DFT results

r2SCAN predicts that NdCu₄Al₈ (space group #139) has a formation energy of -0.34 eV atom⁻¹.